gallium sesquioxide (Ga₂O₃) in No. 160 by EV93 → theoretical electronic band gap 2.50 eV; vs measured: Ga2O3 (β, C2/m): band gap = 4.8 eV (298 K)
Bi₃SbO₈ in No. 2 by HSE06 hybrid DFT → theoretical electronic band gap 2.86 eV
B1 zinc monoxide by B3PW91 → theoretical electronic band gap 2.99 eV; vs measured: ZnO (hexagonal, P63mc): band gap = 3.3 eV
intermetallic NbMoW₁₀ in No. 2 by r2SCAN meta-GGA → theoretical electronic band gap 0.00 eV